crystal  symmetry  method  remark  result
trigonal Al1 Ga5 P1 Sb5  P3m1, trigonal  DFT-PBEsol  without LO-TO splitting  highest Γ-point phonon frequency 336 cm-1
rhombohedral Cd1 In2 O6 Sn1  R-3, rhombohedral  hybrid DFT (HSE06)  -  computed bandgap energy 2.5 eV
Hf5Hg  P4/mmm  hybrid DFT (HSE06)  -  electronic density of states near the Fermi level (within about 0.2 eV) 0.853 states/eV per atom; Hill-averaged shear modulus GH 59.15 GPa; E_VRH 150.8 GPa; elastic stiffness c11 201.8 GPa; elastic stiffness c12 32.21 GPa; elastic stiffness c13 96.30 GPa
tetragonal Ag1 Mg1 Sn2  P4/mmm, tetragonal  DFT-PBEsol  -  K0 62 GPa